Simulation summary

Q: What does vdW-DF2 give for Mn2IrGe (F-43m)?
A: The average DOS within approximately ±0.4 eV of the Fermi level is 0.682 states/eV per atom, the spin polarisation in the vicinity of the Fermi level is 85.33 % and the largest local spin magnetic moment μ<sub>spin</sub> is 2.884 μB.

Task: estimate the r²SCAN result for ZrHf<sub>2</sub>C<sub>2</sub>N (C2, No. 5).
Answer: average DOS within approximately ±0.4 eV of the Fermi level 0.182 states/eV per atom and E<sub>mix</sub> (ref. ZrHf<sub>2</sub>N<sub>3</sub> and ZrHf<sub>2</sub>C<sub>3</sub>, both Immm) -70.92 meV/atom

Q: What does SCAN give for HfZrN2 (P-3m1)?
A: The average DOS within approximately ±0.4 eV of the Fermi level is 0.235 states/eV per atom.

Task: estimate the GGA-PBEsol result for neutral antisite Si on the Pt sublattice in MnP-type platinum silicide (32-atom supercell).
Answer: average DOS within approximately ±0.4 eV of the Fermi level 0.284 states/eV per atom

Task: estimate the GGA-PBEsol result for a neutral Ga vacancy in MnPtGa (P6<sub>3</sub>/mmc, No. 194) (36-atom supercell).
Answer: average DOS within approximately ±0.4 eV of the Fermi level 0.600 states/eV per atom, spin polarisation in the vicinity of the Fermi level -23.56 % and largest local spin magnetic moment μ<sub>spin</sub> 3.361 μB

Q: What does r²SCAN give for Mo at the Nb position in NbNi<sub>3</sub> (Pmmn, No. 59) (1 of 8 replaced)?
A: The average DOS within approximately ±0.4 eV of the Fermi level is 0.642 states/eV per atom.

Task: estimate the PBE+rVV10L result for cubic tantalum carbide (remark: doubtful).
Answer: average DOS within approximately ±0.4 eV of the Fermi level 0.302 states/eV per atom

Q: What does LDA give for a neutral Ge vacancy in A15 Mo<sub>3</sub>Ge (Pm-3n, No. 223) (32-atom supercell)?
A: The average DOS within approximately ±0.4 eV of the Fermi level is 0.490 states/eV per atom.

Q: What does GGA-PBE give for P at the C position in HfNbCN (P4/mmm, No. 123) (dopant: P, 12.5%)?
A: The average DOS within approximately ±0.4 eV of the Fermi level is 0.350 states/eV per atom.

Q: What does GGA-PBE give for LiNS<sub>3</sub> (R-3c, No. 167)?
A: The average DOS within approximately ±0.4 eV of the Fermi level is 0.187 states/eV per atom.

Task: estimate the GGA-PBEsol result for Zr at the Nb position in TiNbB<sub>2</sub> (Amm2, No. 38) (1 of 7 replaced) (remark: doubtful: it relaxed to a cell whose proportions differ from the given one's by over 8%).
Answer: average DOS within approximately ±0.4 eV of the Fermi level 0.454 states/eV per atom

Q: What does GGA-PBE give for neutral antisite Ni on the Si sublattice in epsilon-FeSi-type nickel monosilicide (32-atom supercell) (remark: doubtful: the average over energy may be far from the value at the Fermi level itself, and can even change the other way)?
A: The average DOS within approximately ±0.4 eV of the Fermi level is 0.364 states/eV per atom.